| Formula | Symmetry | Functional | Result |
|---|---|---|---|
| Sr(PF6)2 | P-4m2 | r2SCAN+rVV10 | mean atomic volume 13.6 Å³/atom |
| CoMn2O4 | I41/amd | r2SCAN+U+rVV10 | mean atomic volume 10.8 Å³/atom |
| Mg$_6$O$_8$Si | Fm$\bar{3}$m, No. 225 | DD-r2SCANH | theoretical band gap 8.95 eV |
| LaTaN3 | Imma | r²SCAN | largest site-resolved magnetic moment 0.33 μB; saturation magnetic polarisation J$_s$ 0.17 T; absolute spin polarisation at the Fermi level 84 %; E(lowest non-FM order) − E(FM) 12 meV per magnetic atom |